{"formula": "Ti2TaMoCo8", "sg": "P3m1", "xc": "PBE", "volume [Å3/atom]": 12.4}
{"formula": "W3GeSi5", "sg": "Fmm2", "case": "at p = 10 GPa", "xc": "PBEsol", "longest center-to-vertex distance in the Ge coordination polyhedron [Å]": 2.616, "dilatation ΔV/V [%]": -3.995}